First-principles data

HSE06 on r²SCAN geometries predicts that an O atom (bonded to 4 Ga; to 3 Ga without the defect; 3.98 Å from the defect) at an O vacancy (charge +2; the missing O was bonded to 3 Ga; nearest metals Ga at 2.0 Å, Ga at 2.1 Å, Ga at 2.7 Å, Ga at 3.0 Å and Ga at 3.0 Å) in amorphous Ga2O3 (remark: such values missed their lab check; a learned potential made the glass) has a ¹⁷O quadrupole coupling constant (C_Q) of 3.38 MHz.
r²SCAN with semicore states predicts that an O atom (bonded to 2 In and 2 Zn at 1.99 to 2.18 Å) in amorphous In-Ga-Zn-O (In:Ga:Zn = 2:1:1) (pristine, quenched model 5) (remark: such values missed their lab check; a learned potential made the glass) has a ¹⁷O quadrupole coupling constant (C_Q) of -1.60 MHz.
r2SCAN gives an O atom (bonded to 3 Ga; 2.51 Å from the defect) at interstitial H (charge -1; as H on metal; nearest metals Ga at 1.7 Å, Ga at 2.0 Å, Ga at 2.2 Å, Ga at 2.7 Å and Ga at 2.9 Å) in amorphous gallium-zinc oxide (5:1 Ga:Zn) (remark: such values missed their lab check; a learned potential made the glass; usually not the lowest form at this charge) a ¹⁷O quadrupole coupling constant (C_Q) of 4.80 MHz and an EFG asymmetry parameter η of 0.81.
r²SCAN with semicore states predicts that an O atom (bonded to 4 In at 2.11 to 2.44 Å) in amorphous In-Ga-Zn-O (In:Ga:Zn = 10:1:1) (pristine, quenched model 3) (remark: such values missed their lab check; a learned potential made the glass) has a ¹⁷O quadrupole coupling constant (C_Q) of 2.21 MHz.